Computed values

crystal  space group  system  functional  remark  result
4H-SiC  P63mc  Mg on Si's site next to Ti on Si's site, 4H polytype, charge -1, spin 1/2, on the quasi-cubic site of Si and the quasi-cubic site of Si, about C1 symmetry, nucleus: Ti with 4 C at 1.92 to 2.03 Å, part of the defect, 4.97 Å from the atom with the most spin  r2SCAN on HSE06 geometries  transition-metal guests' couplings missed their lab check; much of the isotropic part may be the PAW potential's error; the orbital term is left out, and may be large; in a test radical the isotropic part was over 25% off the all-electron value  isotropic ⁴⁷Ti hyperfine coupling a 0.96 MHz
rutile TiO2  P42/mnm  Cr on Ti's site, charge 0, spin 1, about C2 symmetry, nucleus: Ti with 6 O at 1.85 to 2.09 Å, 3.55 Å from the atom with the most spin, mean of 2 alike  DD-PBE0 on HSE06 geometries  hardly checked against measurements for such a metal  isotropic ⁴⁷Ti hyperfine coupling a -0.87 MHz; axial ⁴⁷Ti hyperfine coupling b (A∥ = a + 2b) -0.26 MHz